First-principles data

Within HSEsol, ordered Al0.75In1.25O3 (Imm2, orthorhombic) (remark: doubtful: it includes the strain energy of another functional's geometry) is found to have an Al2O3–In2O3 mixing energy (P63/mmc endmembers as reference) of 142.6 meV atom⁻¹.